rhombohedral Y₂N (R-3m) by PBEsol+U → volume per atom 20 Å^3/atom
monoclinic ZnIn₂SeS₃ (Cm) by DFT (LDA) → formation energy -0.7 eV atom⁻¹
Cu3Au-type MnPt₃ by DFT (LDA) (remark: without LO-TO splitting) → highest Γ-point phonon frequency 212 1/cm
orthorhombic Ag₂GeS₂Te (Cmc2₁), applied [010]–[001] shear of +4.5% by DFT-PBEsol → softest optical mode frequency at q = 0 (negative if unstable) 22.11 1/cm
trigonal AlB₅N₆ (P3m1) by PET-OMat-S (machine-learned potential) → volume per atom 7 Å^3/atom
hexagonal Sc₃GaAl₃Ge₂ (P-62m) by AM05 → formation energy -0.6 eV atom⁻¹
monoclinic TaNb₂S₆H₃ (Cm) by HSE06+D3(BJ) (remark: doubtful) → electron effective mass 0.90 m₀
monoclinic ordered Cd₀.₂₅Zn₀.₇₅Se₀.₅S₀.₂₅Te₀.₂₅ (Cm) by PET-OMAD-S (machine-learned potential) → volume per atom 24 Å^3/atom
monoclinic Rb₂CaThTe₄ (P2/m) by DFT-PBEsol → harmonic average of the effective mass of holes over crystal directions 0.520 m₀, isotropic shear modulus μ (Hill approximation) 14.81 GPa, VRH Young's modulus 37.47 GPa, Poisson's ratio from the Hill-averaged bulk and shear moduli 0.265, aggregate compressional wave velocity VP 2.983 km s⁻¹
tetragonal Ti₄MoPd₃ (P4/mmm) by DFT (LDA) (remark: doubtful: it includes the strain energy of another functional's geometry) → formation energy -0.4 eV atom⁻¹
hexagonal NaBeP (P-6m2) by DFT-HSE06 → calculated bandgap energy 1.3 eV
monoclinic ordered Mg₀.₂₅Cd₀.₅Hg₀.₂₅S₀.₂₅Se₀.₇₅ (Pm) by SG4 → bulk modulus B0 52 GPa
orthorhombic Ca₂BiSb₂ (Immm), +1.2% biaxial strain parallel to (100) by PBEsol+D3(BJ) → volume per atom 28 Å^3/atom
trigonal HfTa₄NbC₆ (P3m1) by optB88-vdW → calculated bandgap energy 0.0 eV
tetragonal ordered Mg₀.₂₅Hg₀.₂₅Zn₀.₅Te (I-42m) by DFT-r2SCAN → softest optical mode frequency at q = 0 (negative if unstable) 36.75 1/cm, Tr(κL)/3 at room temperature 2.461 W/mK, κL perpendicular to c at room temperature 2.617 W/mK, lattice thermal conductivity κL along c at room temperature 2.150 W/mK, directionally averaged lattice thermal conductivity at room temperature without isotope scattering 2.497 W/mK
monoclinic Ba₃Sr₂CaF₆ (C2/m) by DFT-PBEsol → shear sound speed (polycrystalline) 2.084 km s⁻¹, θD from elastic constants 231.9 K
rhombohedral ordered Mg₀.₂Zn₀.₈Se₀.₆Te₀.₄ (R3m) by DFT-HSE06 → volume per atom 26 Å^3/atom
TiPdSi (Pnma) by TM → volume per atom 15 Å^3/atom
trigonal TiV₂CN₂ (P3m1) by DFT-r2SCAN → crystallographic density Dx 5.720 g cm⁻³, mean NN distance 2.075 Å, length of lattice vector a 2.815 Å, cell parameter along the c axis 8.030 Å, mean bond length between the V site and its 6 nearest neighbours 2.074 Å
Ta4Au (Fmmm), -3% biaxial strain in the (010) plane, other dimensions held by v2-sregTM → density of electronic states g(E) within roughly 0.2 eV on either side of the Fermi level 0.836 states/eV per atom
tetragonal Y₂AgO₂ (I4/mmm) by DFT-r2SCAN → crystallographic density Dx 5.793 g cm⁻³, mean NN distance 2.456 Å, length of lattice vector a 3.907 Å, cell parameter along the c axis 11.93 Å, mean bond length between the Ag site and its 22 nearest neighbours 3.596 Å
orthorhombic Ga₄AlAs₂Bi₃ (Imm2), at the lattice parameters of Ga₄AlAs₂Sb₃ by DFT (LDA) → density of electronic states g(E) within roughly 0.2 eV on either side of the Fermi level 0.025 states/eV per atom
monoclinic ordered Zr₀.₂₅Ti₀.₇₅AuAl (C2/m) by EAM (force field) (remark: doubtful: it relaxed to a cell whose proportions differ from the given one's by over 8%) → isotropic shear modulus μ (Hill approximation) 17.72 GPa, VRH Young's modulus 49.84 GPa, Γ-point frequency of the computational cell's topmost phonon branch 248.1 1/cm, Poisson's ratio from the Hill-averaged bulk and shear moduli 0.406, aggregate compressional wave velocity VP 3.632 km s⁻¹, shear sound speed (polycrystalline) 1.444 km s⁻¹
Ca2AgGa (Fm-3m) by DFT-HSE06 → bulk modulus B0 38 GPa